Calculated properties

At the GGA-PBEsol level, the Ni-Al compound NiAl3 [R-3m, no. 166] (-1.5% biaxial strain in the (0001) plane) (remark: doubtful) shows a strain energy of 3.940 meV atom⁻¹. At the PET-OMAD-S (machine-learned potential) level, a nanosheet of molybdenum selenide (MoSe2) (-1.5% biaxial strain in its plane) shows a strain energy of 6.467 meV atom⁻¹ and a mean normal membrane stress (tension positive) of -2.332 N/m. According to MACE-MPA-0 (machine-learned potential), a nanosheet of molybdenum sulfide (MoS2) (+0.5% biaxial strain in its plane) has a strain energy of 0.899 meV atom⁻¹ and a mean normal membrane stress (tension positive) of 0.956 N/m. At the GFN1-xTB (tight binding) level, cobalt nickel silicide (CoNiSi4) [P4/mmm, no. 123] (-1.5% uniaxial strain along [100]) shows a strain energy of 1.200 meV atom⁻¹ and a uniaxial stress (tension positive) of -1.673 GPa. According to PET-OMat-S (machine-learned potential), tantalum tungsten nitride (TaWN2) [Pmm2, no. 25] (-1.5% biaxial strain in the (100) plane) has a strain energy of 10.18 meV atom⁻¹ and a mean in-plane stress σ∥ (positive = tensile) of -10.27 GPa. According to SevenNet-0 (machine-learned potential), H2HgSnO4 [Pmc21, no. 26] (-1% biaxial strain in the (001) plane) has a strain energy of 1.056 meV atom⁻¹ and a mean in-plane stress σ∥ (positive = tensile) of -1.478 GPa. At the GGA-PBE level, barium zirconium antimonide (BaZrSb6) [C2/m, no. 12] (+2.4% biaxial strain in the (001) plane, other dimensions held) shows a strain energy of 7.391 meV atom⁻¹ and a mean in-plane stress σ∥ (positive = tensile) of 1.467 GPa. According to LDA, Na2Si2O5 [P4/mmm, no. 123] (+0.5% biaxial strain in the (100) plane) has a strain energy of -0.364 meV atom⁻¹ and a mean in-plane stress σ∥ (positive = tensile) of -1.538 GPa. According to rigid-ion Morse (force field), barium strontium zirconium oxide (BaSrZr2O6) [Pmm2, no. 25] (-3% uniaxial strain along [100], other dimensions held) (remark: doubtful) has a strain energy of 18.06 meV atom⁻¹ and a uniaxial stress (tension positive) of -14.13 GPa. At the GGA-PBEsol level, sodium tin tungsten oxide (Na2SnWO6) [R-3, no. 148] (+0.75% biaxial strain in the (0001) plane) shows a strain energy of 0.988 meV atom⁻¹ and a mean in-plane stress σ∥ (positive = tensile) of 2.035 GPa. According to r2SCAN+SOC, zinc-blende CdTe [F-43m] (+0.5% uniaxial strain along [111]) has a strain energy of 0.144 meV atom⁻¹ and a uniaxial stress (tension positive) of 0.257 GPa. At the PET-OMat-S (machine-learned potential) level, platinum nickel silicide (PtNi5Si3) [Amm2, no. 38] (-2.4% biaxial strain in the (001) plane) (remark: doubtful: it relaxed to a cell whose proportions differ from the given one's by over 8%) shows a strain energy of 9.873 meV atom⁻¹ and a mean in-plane stress σ∥ (positive = tensile) of -4.987 GPa. According to GFN1-xTB (tight binding), Ga3PAs2 [P3m1, no. 156] (+0.75% biaxial strain in the (0001) plane) has a strain energy of 1.026 meV atom⁻¹ and a mean in-plane stress σ∥ (positive = tensile) of 0.931 GPa. At the GGA-PBE level, In4NPAs2 [Pm, no. 6] (+1.2% uniaxial strain along [010]) shows a strain energy of 0.825 meV atom⁻¹ and a uniaxial stress (tension positive) of 0.932 GPa. According to MACE-MPA-0 (machine-learned potential), Al3As2Sb [I-4m2, no. 119] (-0.75% uniaxial strain along [001]) has a strain energy of 0.229 meV atom⁻¹ and a uniaxial stress (tension positive) of -0.381 GPa. At the PBE+D3(BJ) level, AlBNP [P-6m2, no. 187] (-0.8% biaxial strain in the (0001) plane) shows a strain energy of 3.502 meV atom⁻¹ and a mean in-plane stress σ∥ (positive = tensile) of -5.000 GPa. According to SevenNet-0 (machine-learned potential), iron nickel boride (FeNiB2) [Pmn21, no. 31] (+1% biaxial strain in the (001) plane) has a strain energy of 1.447 meV atom⁻¹ and a mean in-plane stress σ∥ (positive = tensile) of 2.866 GPa. At the PET-MAD-S 1.6 (machine-learned potential) level, ordered Sc0.5In0.5N [C2/m, no. 12] (+1% biaxial strain in the (001) plane) shows a strain energy of 2.975 meV atom⁻¹ and a mean in-plane stress σ∥ (positive = tensile) of 3.983 GPa. According to GGA-PBEsol, ordered In0.375Al0.625Sb [Cm, no. 8] (+3% biaxial strain in the (010) plane) has a strain energy of 16.55 meV atom⁻¹ and a mean in-plane stress σ∥ (positive = tensile) of 2.770 GPa. According to PET-MAD-S 1.6+D3(BJ) (machine-learned potential), ordered Hf0.25Zr0.75O2 [Amm2, no. 38] (-3% biaxial strain in the (001) plane, other dimensions held) has a strain energy of 40.30 meV atom⁻¹ and a mean in-plane stress σ∥ (positive = tensile) of -20.63 GPa. According to PET-MAD-S 1.6 (machine-learned potential), ordered ZnSe0.25Te0.75 [R3m, no. 160] (-0.75% uniaxial strain along [0001]) has a strain energy of 0.409 meV atom⁻¹ and a uniaxial stress (tension positive) of -0.632 GPa. At the PBE+D3(BJ) level, alpha-SnO [P4/nmm] (+1% biaxial strain in the (001) plane) shows a strain energy of 1.549 meV atom⁻¹ and a mean in-plane stress σ∥ (positive = tensile) of 1.594 GPa. At the LDA level, indium telluride (In2Te5) [I4/m, no. 87] (+2.25% uniaxial strain along [001], other dimensions held) shows a strain energy of 2.937 meV atom⁻¹ and a uniaxial stress (tension positive) of 1.252 GPa. At the SevenNet-l3i5 (machine-learned potential) level, sodium lanthanum hafnium oxide (NaLaHf2O6) [I-42m, no. 121] (+1% uniaxial strain along [001]) shows a strain energy of 1.192 meV atom⁻¹ and a uniaxial stress (tension positive) of 2.786 GPa. At the r²SCAN level, SnSi5Ge6 [P3m1, no. 156] (-3% biaxial strain in the (0001) plane) shows a strain energy of 24.74 meV atom⁻¹ and a mean in-plane stress σ∥ (positive = tensile) of -6.367 GPa. According to GGA-PBEsol, In3AsSb2 [Imm2, no. 44] (+0.75% uniaxial strain along [100]) has a strain energy of 0.319 meV atom⁻¹ and a uniaxial stress (tension positive) of 0.388 GPa. According to Stillinger-Weber (force field), ZnHgSeTe [P3m1, no. 156] (-1.5% biaxial strain in the (11-20) plane) has a strain energy of 3.419 meV atom⁻¹ and a mean in-plane stress σ∥ (positive = tensile) of -1.302 GPa. At the PET-OMAD-S (machine-learned potential) level, Al2In2N3P [Pmm2, no. 25] (+2.25% biaxial strain in the (001) plane) shows a strain energy of 6.146 meV atom⁻¹ and a mean in-plane stress σ∥ (positive = tensile) of 2.758 GPa. At the r²SCAN level, B1 YN (+0.8% biaxial strain in the (001) plane) shows a strain energy of 1.990 meV atom⁻¹ and a mean in-plane stress σ∥ (positive = tensile) of 2.884 GPa. According to EAM (force field), the W-Co-Cu-Al compound W2Co2CuAl3 [Pmmm, no. 47] (+1.5% biaxial strain in the (100) plane) (remark: doubtful: it relaxed to a cell whose proportions differ from the given one's by over 8%) has a strain energy of 1.792 meV atom⁻¹ and a mean in-plane stress σ∥ (positive = tensile) of 1.164 GPa. According to PET-OMat-S (machine-learned potential), the Au-Ag-In compound AuAg2In [P3m1, no. 156] (+1.2% biaxial strain in the (11-20) plane) has a strain energy of 0.850 meV atom⁻¹ and a mean in-plane stress σ∥ (positive = tensile) of 0.645 GPa. According to SevenNet-0 (machine-learned potential), cesium tin cadmium iodide (Cs2SnCdI6) [P4/m, no. 83] (+0.75% biaxial strain in the (100) plane) has a strain energy of 0.393 meV atom⁻¹ and a mean in-plane stress σ∥ (positive = tensile) of 0.180 GPa.